BiMg4CsSb2 [P4/mmm, tetragonal]; r2SCAN+rVV10 shifted to the HSE06 gap; theoretical absorption onset relative to the band gap: 0.91 eV; photon energy hν at the 10 per micron onset of direct absorption: 2.59 eV; direct-transition absorption coefficient α(589 nm): 1.2 per μm; theoretical maximum power conversion efficiency of a 0.5 μm thick solar cell from direct absorption: 12.4 %